We ran PBEsol + defect scattering theory on off-center C_Si in tetragonal Pt₂Si (space group I4/mmm, tetragonal) (remark: not checked against measurements; may not be converged with the cell's size; spin-orbit coupling would change it) and found that its residual resistivity in the dilute limit (averaged over directions) is 6.08 μΩ cm per at.%. When one Kr atom in amorphous carbon hydrogenated to 36 at.% H (model composition C₉₆H₅₄) (at one cell's lowest site, centred 2.38 Å from the nearest atom of the undisturbed glass, closest contact Kr to H 2.60 Å) is calculated with r2SCAN+rVV10 (remark: not checked against measurements; the glass is a bond-switching model), the solution energy (from the free gas, negative if bound) is 0.11 eV and the zero-point correction to the solution energy is 0.02 eV. We ran rev-vdW-DF2 on Si₂H₆ on the Si-terminated (101̄2) surface of TaSi₂ precovered with 6.5 I/nm² (1.53 nm² cell) (remark: the search may have missed a lower arrangement of the layer; a rough estimate, and no saddle; the path's top lies elsewhere) and found that its energy to press the molecule through the layer, relative to the gas is 1.09 eV. When sigma-9 (221)[11̄0] symmetric tilt grain boundary in bcc Mo containing S (one solute atom per 0.89 nm²) is calculated with DFT (PBEsol) (remark: only its sign in r2SCAN was checked against measurements), the Rice-Wang change in the work of separation per solute atom (negative if embrittling) (solute at its most stable site on either fracture surface) is -1.54 eV. When the O–vacancy complex (O_C–V_Si) in β-SiC (3C polytype, charge -1, spin 1/2, about Cs symmetry, nucleus: C with 3 Si at 1.83 Å, with the most spin) is calculated with PBEsol on HSE06 geometries (remark: not a gapped ground state in this method), the isotropic ¹³C hyperfine coupling a is 95.4 MHz, the axial ¹³C hyperfine coupling b (A∥ = a + 2b) is 47.0 MHz and the net spin on the atom (in its Voronoi cell) is 0.543 electrons. When a near-interface Si dangling bond with three Si back-bonds at HfO₂/Si(001) (0.6 Å into the Si from interface 1, the upper (001) face of Si against HfO2, total charge 0, reaction: Si• + H2O → Si-OH + H) is calculated with HISS (remark: one path at one site in one model; the released atom ends up bonded, not free; an end point may not be fully relaxed; more than one step, with one saddle converged; not checked against measurements), the forward barrier is 1.62 eV and the reverse barrier is 1.20 eV. We ran DFT (PBEsol) on Ga on Al's site next to a vacancy of Al in α-Al2O3 (space group R-3c) (in the lowest form on its migration path) (remark: a rival form or path lies close; not checked against measurements) and found that its lowest principal value of the elastic dipole (positive if it expands the crystal) (charge -3, Fermi level at the valence band top) is 2.5 eV, its middle principal value of the elastic dipole (positive if it expands the crystal) (charge -3, Fermi level at the valence band top) is 20.8 eV and its highest principal value of the elastic dipole (positive if it expands the crystal) (charge -3, Fermi level at the valence band top) is 20.8 eV. We ran HISS on (N_O + F) near the a-SiO₂/a-InGaZnO₄ interface (model 2) (1.5 Å into the amorphous InGaZnO4 from interface 1) (remark: one site in one model; includes a wider rearrangement of the stack; not checked against measurements) and found that its binding energy (positive if bound) relative to a free F atom (charge +2 before and after) is 3.67 eV, its binding energy (positive if bound) relative to a free F atom (charge +1 before and after) is 3.11 eV, its binding energy (positive if bound) relative to a free F atom (charge 0 before and after) is 3.91 eV, its binding energy (positive if bound) relative to a free F atom (Fermi level at mid-gap of amorphous InGaZnO4) is 3.35 eV and its binding energy (positive if bound) relative to a free F atom (Fermi level at the CBM of amorphous InGaZnO4) is 3.91 eV. We ran LAK on r2SCAN geometries on an O atom (bonded to 2 In and 1 Zn; to 2 In, 1 Ga and 1 Zn without the defect; 2.34 Å from the defect) at an O vacancy holding one H (charge -1; as H on metal; the missing O was bonded to 3 In and 1 Zn; nearest metals Zn at 1.7 Å, In at 2.1 Å, In at 2.4 Å, In at 2.5 Å and In at 3.5 Å) in amorphous In-Ga-Zn-O (In:Ga:Zn = 3:1:2) (remark: such values missed their lab check; a learned potential made the glass; it may ionize in a larger cell; metals trap two of the electrons, and in HSE06 such forms are almost never as stable as charge +1) and found that its quadrupole coupling C_Q of ¹⁷O is -2.40 MHz. When the reaction O-H* + TiCl4 → O-TiCl3* + HCl at a full inhibitor layer of bis(dimethylamino)dimethylsilane (bound by SiMe2(NMe2)2 + H* → SiC4H12N* + C2H7N; 2.1 per nm²), less one molecule per cell, on amorphous SiO₂ with 4.1 OH/nm² (1.45 nm² cell, gas at 10 Pa) is calculated with transition-state theory on rev-vdW-DF2//r2SCAN+rVV10 (remark: not checked against measurements; a higher saddle may lie on the way; an unconfirmed saddle; one patch of a glass that a learned potential made; the reference layer relaxed to a lower form; the slab has a lower form; with estimated vibrations), the Arrhenius activation energy of the reaction from the adsorbed state (250 °C) is 0.46 eV, the log10 of the rate constant of the reaction from the adsorbed state in s⁻¹ (250 °C) is 8.6, the log10 of the reverse rate constant in s⁻¹ (250 °C) is 11.3 and the log10 of the reaction probability per collision (250 °C) is -5.6. We ran scalar-relativistic Hartree-Fock on a neutral Br atom interacting with a neutral Pt atom in vacuum (lowest electronic state found, relative to the separate atoms) (remark: not checked against measurements) and found that its interaction energy (0.35 Å apart) is 9326.4 eV, its interaction energy (0.4 Å apart) is 6418.7 eV, its interaction energy (0.45 Å apart) is 4530.1 eV, its interaction energy (0.5 Å apart) is 3225.0 eV, its interaction energy (0.6 Å apart) is 1697.0 eV and its interaction energy (0.7 Å apart) is 967.5 eV. We ran rev-vdW-DF2 on CH₃CH(CH₃)CH₃ on Ru(0001) and found that its zero-point energy change on adsorption is -0.04 eV, its net Bader charge on the adsorbate is 0.00 e, its work function change on adsorption (one adsorbate per 1.02 nm²) is -0.54 eV and its highest harmonic wavenumber of the adsorbate is 2988 cm-1.